Simulation summary

Crystal, Symmetry, Case, Theory, Remark, Result
non-crystalline HfO2 with 6.7 surface OH groups per square nanometer, -, "thiophene adsorbed, 1.19 nm² cell", ωB97M-V//r2SCAN+rVV10, not checked against measurements; one patch of a glass that a learned potential made, "adsorption energy of the intact molecule, negative when bound -0.86 eV"
*Si2H6 → *SiH3SiH2 + *H on Mo(110) predosed with oxygen to 10.7 atoms nm⁻², -, 1.12 nm² cell, harmonic transition-state theory on optB88-vdW//rev-vdW-DF2, "the same calculation in rev-vdW-DF2 missed its lab check on clean surfaces' barriers; the layer rearranges into a higher form than its reference, and a lower one may exist; an adsorbate has partly split; an adsorbed state may be short-lived; it may split as it lands; the layer has a lower arrangement that the search missed; the barrier may be too low, as DFT didn't follow the whole path", log10 of the rate constant of the forward reaction in s⁻¹ at 200 °C 10.5; log10 of the rate constant of the forward reaction in s⁻¹ at 300 °C 11.1; log10 of the rate constant of the forward reaction in s⁻¹ at 400 °C 11.5
La5Pb3As, P63/mcm, r2SCAN structure, HSE06, "its Fermi surface is small, so slight doping could change this greatly; this method found a gap on its coarse mesh, which may be false", Fermi velocity averaged over the Fermi surface 2.39 ×10⁵ m/s
interstitial O in amorphous In-Ga-Zn oxide (In:Ga:Zn = 2:3:1), -, "at a site where it rests at charge 0 as a peroxide ion, with O bonded to Ga at 1.93 Å, In at 2.18 Å, In at 2.41 Å, and O bonded to Ga at 2.04 Å, Ga at 2.25 Å", HISS, "a learned potential made the glass; not checked against measurements, and a related check on crystals missed; one site in one model", transition level (0/2−) below Ec 1.58 eV; transition level (0/2−) above Ev 2.08 eV
amorphous InGaZnO4 generated with a cooling rate of 270 K/ps, -, "O atom (bonded to 2 Ga and 1 Zn; 2.67 Å from the defect) at an O vacancy holding one H (charge -1; as H on metal; the missing O was bonded to 1 In, 1 Ga and 2 Zn; nearest metals Ga at 1.9 Å, In at 2.2 Å, Zn at 2.2 Å, Zn at 2.7 Å and Zn at 3.6 Å)", r²SCAN, "such values missed their lab check; a learned potential made the glass; it may ionize in a larger cell; metals trap two of the electrons, and in HSE06 such forms are almost never as stable as charge +1", ¹⁷O QCC (C_Q) 4.78 MHz; EFG tensor asymmetry 0.16
"hydroxylated monoclinic ZrO2(-111), with 4.5 bridging OH per nm²", -, "reaction O-H* + MoO2Br2 → O-MoO2Br* + HBr, 1.33 nm² cell", optB88-vdW//r2SCAN+rVV10, r2SCAN+rVV10 missed its lab check on barriers; includes a rearrangement of the surface; the adsorbed molecule has a nearly broken bond, energy barrier with respect to the adsorbed state 0.53 eV
"SiI* + H* → HI* + Si* on NiSi (111), mixed Ni–Si terminated surface", -, -, harmonic transition-state theory on r2SCAN+rVV10//rev-vdW-DF2, the same calculation in rev-vdW-DF2 missed its lab check on barriers, "log10 of the site-normalized forward rate constant in s⁻¹ at unit coverages, 200 °C -6.3; log10 of the site-normalized forward rate constant in s⁻¹ at unit coverages, 300 °C -2.9; log10 of the site-normalized forward rate constant in s⁻¹ at unit coverages, 400 °C -0.6; log10 of the reverse rate constant in s⁻¹ at 300 °C, per site at unit coverages 11.1"
single Ni atom adsorbed on Al(111), -, -, PBEsol, the same calculation in r2SCAN+rVV10 missed its lab check on barriers, Ea for hopping along the fast-diffusion direction 0.100 eV; activation energy for adatom exchange with a surface atom 0.199 eV
dimerized (100) surface of Si0.5Ge0.5 with (2×1) periodicity and one hydrogen atom adsorbed on each dimer atom, -, "C atom (in C6H18N3Sn; bonded to 3 H and N; one of 6 alike) of reacted Sn(NMe2)4 (split into C6H18N3Sn (on Ge) and C2H6N (on Si)), coverage 0.82 per nm²", HSE06 ΔSCF on r2SCAN+rVV10 geometries, "its lab check passed, but had no case like this; one random arrangement of the alloy; other products may be lower", C 1s XPS peak position on a binding-energy scale zeroed at the adsorbate-free surface's vacuum level and calibrated with one measured line 289.82 eV
adsorbed Ir cluster of size n = 2 on Cu(100), -, unreacted with the surface, RPBE, the same calculation in r2SCAN+rVV10 missed its lab check, energy of the heaped or upright form less the flat-lying form 1.89 eV
electron-impact ion-pair formation from gas-phase FSO3H giving SO2(OH)⁺ and F⁻, -, parent molecule: fluorosulfonic acid, CCSD(T)//ωB97X-D3(BJ), not checked against measurements, "Eth (thermochemical, 0 K) 10.74 eV"
SiH2Cl2* → SiH2Cl* + Cl* on Rh(211), -, -, harmonic transition-state theory on r2SCAN+rVV10//rev-vdW-DF2, the same calculation in rev-vdW-DF2 missed its lab check on barriers; a bond is so stretched that an adsorbate may be little more than its pieces; it probably has a faster way to split; the saddle is mainly another motion than the bond's breaking; the slab's lower magnetic state isn't used; further bonds break past the saddle, "log10 of the reverse rate constant in s⁻¹ at 300 °C, per site at unit coverages -9.6"
V_O in a-Ga-Zn-O (Ga:Zn = 5:1), -, "mean over 7 sites with 2 Ga + 1 Zn around the O site, Fermi level at the conduction band minimum, against ½O2", HSE06, a learned potential made the glass; not checked against measurements, E_f (q = 0) 3.61 eV
Si, -, "C_i, charge +1, C2v symmetry, local vibrational mode: the highest of 2, mainly a stretch of Si-C", r²SCAN, -, Δω_harm (¹²C→¹³C at defect C) -25.1 cm^-1; harmonic frequency shift on substituting ³⁰Si for ²⁸Si at a neighboring site 1.77 Å from the defect C atom -7.5 cm^-1
an isolated pair of neutral Li and Xe atoms, -, "lowest electronic state found, relative to the separate atoms", scalar-relativistic LDA, not checked against measurements, two-body interaction energy at 1.4 Å separation 11.98 eV; two-body interaction energy at 1.5 Å separation 8.464 eV; two-body interaction energy at 1.6 Å separation 5.934 eV; two-body interaction energy at 1.8 Å separation 2.853 eV; two-body interaction energy at 2 Å separation 1.336 eV; two-body interaction energy at 2.2 Å separation 0.611 eV
BN, F-43m, "O on N's site next to a vacancy of B, in its lowest form at each charge", r²SCAN, not checked against measurements, "relaxation volume ΔV_rel of the 0 charge state 0.7 Å^3; strain derivative of the formation energy in charge state 0 under tensile biaxial strain in the (001) plane -25 meV/%; lowest slope of formation energy vs. tensile strain among defect orientations, uniaxial stress along [110], charge 0 -38 meV/%; rate of change of the formation energy with uniaxial-stress tensile strain along [110], q = 0, highest value over orientations 13 meV/%"
added Cu atom in a-Ga2O3, -, mean over cells' lowest sites, DD-PBE0 on r2SCAN geometries, not checked against measurements; a learned potential made the glass, double donor level (2+/+) above Ev 3.44 eV
elementary step HCO* + * → CO* + H* on RuAl(100) with Al termination, -, -, harmonic transition-state theory on RPBE//rev-vdW-DF2, -, "log10 of the rate constant of the forward reaction in s⁻¹ at 200 °C 11.1; log10 of the rate constant of the forward reaction in s⁻¹ at 300 °C 11.7; log10 of the rate constant of the forward reaction in s⁻¹ at 400 °C 12.1; log10 of the reverse rate constant in s⁻¹ at 300 °C, per site at unit coverages 10.3"
an N vacancy near the interface of Si3N4 on the polar faces of GaN, -, "4.0 Å into the amorphous Si3N4 from interface 2, the N face, (000-1), of GaN against Si3N4, at a site bonded to 3 Si", HSE06, one site in one model; not converged with the cell's size; this method missed its lab check; includes rebonding, configuration coordinate displacement ΔQ for the +3/+1 transition 11.8 amu^½ Å
the gas-phase dissociative ionization e⁻ + AlHI → AlH + I⁺ + 2 e⁻, -, -, PBE0-D3(BJ)//ωB97X-D3(BJ), not checked against measurements, "Eth (thermochemical, 0 K) 12.75 eV"
gaseous Ge(dmae)2, -, dmae: 2-dimethylaminoethoxo, ωB97M-V//PBE0-D3(BJ), -, ground-state multiplicity 1
Ga2O3 in the amorphous phase, -, "Ga atom (bonded to 5 O at 1.85 to 2.02 Å) (the 2nd highest in coupling of 3 such), defect-free, quenched sample 2", r2SCAN with semicore states, such values missed their lab check; a learned potential made the glass, ⁷¹Ga NMR quadrupolar coupling parameter C_Q -13.4 MHz
an N dangling bond (backed by two Si) near the interface of nitrided SiO2 on Si(001), -, "1.9 Å into the amorphous SiO2 from interface 2, total charge -1, reaction: N-H + H in a bond of the channel → bare N + H2", HSE06, one path at one site in one model; the bonds that change differ from those named; not checked against measurements, forward reaction barrier 1.23 eV; energy of the transition state relative to the final state 0.12 eV; energy of reaction (final minus initial state) 1.11 eV
4H-SiC, P63mc, "Sc on C's site, 4H polytype, hexagonal (h) C site, charge +1, Sc relaxed off the site, like an interstitial beside a vacancy, no free-carrier scattering, 1e20 defects/cm³, averaged over directions", r2SCAN + T-matrix and Boltzmann transport, this method missed its lab check on dopants that give free carriers, κ_lat at room temperature with the defects modeled as pure mass disorder 276 W/(m K)
O_i in a-In-Ga-Zn-O (In:Ga:Zn = 3:1:1), -, "at a site where it rests at charge 0 as a peroxide ion, with O bonded to In at 2.19 Å, In at 2.25 Å, and O bonded to Zn at 2.05 Å, In at 2.23 Å", r²SCAN, "a learned potential made the glass; not checked against measurements, and a related check on crystals missed; a single hole may be bound too weakly; one site in one model; includes a lasting rearrangement of the glass", double acceptor level (−/2−) below Ec 0.78 eV; double acceptor level (−/2−) above Ev 0.35 eV
amorphous phase of In-Ga-Zn-O with 1:2:1 cation stoichiometry, -, "O atom (neighbours Zn at 1.98 Å (which has 4 O), Zn at 2.00 Å (4 O), In at 2.17 Å (6 O), In at 2.22 Å (5 O); 2.65 Å from the defect) at interstitial H (charge -1; as H on metal; nearest metals In at 1.8 Å, Ga at 2.2 Å, Ga at 2.7 Å, Zn at 3.1 Å and In at 3.1 Å)", r²SCAN, "not checked against measurements; a learned potential made the glass; usually not the lowest form at this charge; without the cell's charged background, about 0.2 eV higher per unit of positive charge; with the core hole its sign may differ", initial-state ΔBE(O 1s) vs. the O mean in the defect-free film -0.30 eV; initial-state oxygen 1s core-electron binding energy minus that of the same atom without the defect -0.62 eV
hafnium zirconium oxide HfZrO4, Pc, "N_O, polar orthorhombic phase, Hf and Zr in alternate (001) planes, charge +2, spin 1/2, on the O site with 2 Hf and 1 Zr at a mean 2.11 Å, about C1 symmetry, nucleus: Hf with 7 O at 2.07 to 2.28 Å, 3.1 Å from the atom with the most spin", HSE06, the isotropic part lacks core polarization, hafnium-177 hyperfine interaction tensor eigenvalue closest to zero 18.7 MHz; ¹⁷⁷Hf A-tensor eigenvalue of intermediate magnitude 18.9 MHz; ¹⁷⁷Hf principal hyperfine coupling constant (largest in magnitude) 25.9 MHz
Pbcn-HfO2 containing 3.12 at.% V (cation basis) and 1.56 at.% N (anion basis), -, "stress-free, one quasi-random Hf31VO63N cell", HSE06 on r2SCAN+rVV10 geometries, not checked against measurements, "highest occupied electronic level measured from that of the polar Pca2_1 structure, with energies lined up at the anions -0.19 eV; ΔEC relative to the polar Pca21 phase (aligned at the anions) 0.09 eV"
interstitial Cl in amorphous In-Zn oxide (In:Zn = 2:1), -, "at a site where it rests at charge -1 as a chloride ion, with Cl bonded to Zn at 2.60 Å, In at 2.62 Å, In at 2.86 Å, Fermi level at the conduction band minimum, against ½Cl2", r²SCAN, a learned potential made the glass; not checked against measurements; one site in one model; includes a lasting rearrangement of the glass, E_f (q = -1) -1.19 eV
zinc telluride ZnTe, -, "Ag_Zn, with the pure elements as reservoirs", HSE06, not checked against measurements, defect formation energy with EF halfway between the VBM and CBM 0.87 eV; preferred defect charge q with the electron chemical potential at mid-gap -1 e; E_form at the VBM (q = 0) 1.76 eV; E_form at the VBM (q = -1) 2.03 eV
SiHF3* → SiHF2* + F* on Ir(211), -, -, harmonic transition-state theory on r2SCAN+rVV10//rev-vdW-DF2, the same calculation in rev-vdW-DF2 missed its lab check on barriers; it probably has a faster way to split; DFT didn't follow the whole path, "log10 of the rate constant of the forward reaction in s⁻¹ at 200 °C 5.1; log10 of the rate constant of the forward reaction in s⁻¹ at 300 °C 6.2; log10 of the rate constant of the forward reaction in s⁻¹ at 400 °C 7.1; log10 of the reverse rate constant in s⁻¹ at 300 °C, per site at unit coverages 4.7; log10 of the reactive sticking probability at 300 °C -5.7"
MoOCl4 on Si-terminated tetragonal MoSi2(112) with 16.9 preadsorbed Si atoms/nm², -, 1.24 nm² cell, optB88-vdW//rev-vdW-DF2, the same calculation in rev-vdW-DF2 missed its lab check on clean surfaces; the surface itself rearranges; the layer rearranges into a lower form than its reference; it may split as it lands; the layer has a lower arrangement that the search missed, weakening of adsorption relative to the clean surface (positive if weaker) 0.07 eV